{"compound": "PbPdF₄", "space_group": "I4/mcm", "method": "DFT (r2SCAN)", "volume [A^3/atom]": 15.6}
{"compound": "RbLuV₂O₇", "space_group": "R3", "method": "DFT (r2SCAN)", "theoretical density [g cm⁻³]": 3.98, "ΔE vs. competing phases [meV per atom]": 23, "cohesive energy Ec [eV/atom]": 6.02}
{"compound": "Na₅Mn₅P₄N", "space_group": "P1̄", "method": "DFT (r2SCAN)", "ΔHf [eV/atom]": -0.62}
{"compound": "Mg(OH)Cl", "space_group": "P6₃mc", "system": "nonmagnetic calculation", "method": "DFT (PBE)", "theoretical density [g cm⁻³]": 2.24, "cohesive energy Ec [eV/atom]": 3.89}